Calculated properties

r2SCAN+rVV10//rev-vdW-DF2 run on the reaction Ru(C2H5)Cp(CO)2(g) + 2/5 chd(g) → Ru(s) + 14/15 C6H6(g) + 19/10 C2H4(g) + 2 CO(g), chd: 1,3-cyclohexadiene (remark: this method missed its lab check, putting depositions too far uphill) finished: electronic energy change of the reaction, ΔE = 2.40 eV, Δ_rG at 200 °C, p_i = 1 bar for every gas = -0.25 eV, Δ_rG at 300 °C, p_i = 1 bar for every gas = -0.75 eV, Δ_rG at 400 °C, p_i = 1 bar for every gas = -1.25 eV
RPBE on rescaled r2SCAN geometries run on one additional N atom incorporated in an amorphous Ti42Si8N50 matrix, in one cell, at the most stable site, with nearby atoms Si 1.84, Ti 2.00, Ti 2.03, Ti 2.12, Ti 2.20 Å away, without zero-point energy (remark: not checked against measurements; a learned potential made the glass) finished: incorporation energy per atom at the most stable site (N2 gas reference) = -1.78 eV
r2SCAN meta-GGA run on underdense amorphous InGaZnO4 of density 4.75 g/cm³, In atom (bonded to 5 O; 3.91 Å from the defect) at an O vacancy (charge +2; the missing O was bonded to 3 In; nearest metals In at 2.3 Å, In at 2.5 Å, In at 2.7 Å, Ga at 3.2 Å and Ga at 3.6 Å) (remark: not checked against measurements; a learned potential made the glass; without the cell's charged background, about 0.2 eV higher per unit of positive charge; with the core hole its sign may differ) finished: initial-state In 1s core-level shift (CLS) from the mean In binding energy in the defect-free film = 0.86 eV, initial-state ΔBE(In 1s) vs. the same atom without the defect = 0.78 eV
LAK on r2SCAN geometries run on amorphous In-Ga-Zn oxide (In:Ga:Zn = 1:1:2), In atom (bonded to 5 O at 2.03 to 2.22 Å), defect-free, quenched sample 3 (remark: such values missed their lab check, which had only other elements; a learned potential made the glass) finished: ¹¹⁵In NQCC (C_Q) = 346 MHz
ωB97M-V without VV10//ωB97X-D3(BJ) run on gaseous BH(OH2), name: aquahydridoboron (remark: not checked against measurements; a structure keeps a stray imaginary mode) finished: static electronic polarizability (α_xx + α_yy + α_zz)/3 = 6.27 Å3
HSE06 hybrid DFT run on wurtzite indium nitride, H interstitial (H_i) (remark: this method missed its lab check) finished: most positive stable charge state = 1 e, lowest stable net charge = 0.00 e
PBEsol + Boltzmann transport with electron-phonon scattering run on TlPd2Li in I4/mmm (remark: the same calculation in r2SCAN missed its lab check) finished: phonon-limited electrical resistivity along a at 295 K = 7.50 μΩ-cm, ρ_c(295 K), phonon-limited = 2.86 μΩ-cm, phonon-limited electrical resistivity at 295 K from the direction-averaged conductivity = 4.87 μΩ-cm, EMFP at 295 K (ρλ product / phonon-limited resistivity) = 24.1 nm
RPBE//rev-vdW-DF2 run on C2H6 adsorbed on Si/Ti-terminated Ti5Si3(0001) (remark: the same calculation in rev-vdW-DF2 missed its lab check; the program warned about an electronic state) finished: ΔE_ads (negative for stable adsorption) = 0.12 eV, reaction energy of formation from gaseous CH4 and gaseous H2 = 0.95 eV
PBEsol on r2SCAN geometries run on Au atom dissolved interstitially in amorphous Ti42C17N41, relaxed from the largest voids, mean over sites (remark: the same calculation in r2SCAN missed its lab check; a learned potential made the glass; other atoms move most in some hops; single hops understate the barrier to diffusion) finished: min E_m (single hop) = 1.01 eV, solution energy at the transition state of the lowest-barrier hop (bulk Au reference) = 2.08 eV
PBE0-D3(BJ)//ωB97X-D3(BJ) run on the gas-phase dissociative electron attachment e⁻ + AlH2I → AlH2⁻ + I (remark: not checked against measurements) finished: minimum energy thermochemically required for the reaction at 0 K = 2.56 eV
r2SCAN + SOC run on IrNb in Pmma (remark: not checked against measurements; the lattice has imaginary phonons at 295 K in one or more functionals) finished: Sharvin conductance per unit area through the (001) plane = 0.782 ×10¹⁵ S/m², Sharvin conductance per unit area through the (100) plane = 0.628 ×10¹⁵ S/m², Sharvin conductance per unit area through the (010) plane = 0.949 ×10¹⁵ S/m², Sharvin conductance per unit area through the (110) plane = 0.951 ×10¹⁵ S/m², Sharvin conductance per unit area through the (101) plane = 0.786 ×10¹⁵ S/m², Sharvin conductance per unit area through the (011) plane = 0.972 ×10¹⁵ S/m²
r2SCAN+rVV10 run on bare NiAl(110), C atom (bonded to 3 F and C) of intact adsorbed CF3COOH, coverage 1.08 per nm² finished: smallest bonded C–F distance = 1.34 Å, maximum C–F bond length = 1.35 Å, interatomic distance between bonded C atoms = 1.53 Å, height z (z = 0 at the top heavy atom of the adsorbate-free surface) = 2.9 Å